Computed values

[r2SCAN meta-GGA] SrGa2P2 (strontium gallium phosphide) (R-3m, #166): isochoric specific heat at 298 K = 0.396 J/(g K)
[r2SCAN meta-GGA] PrAl3(BO3)4 (C2/c): isochoric specific heat at 298 K = 0.640 J/(g K)
[r2SCAN+rVV10] VOF3 (P21/c): isochoric specific heat at 298 K = 0.764 J/(g K)
[r2SCAN+rVV10] TiOF2 (C2221): isochoric specific heat at 298 K = 0.760 J/(g K)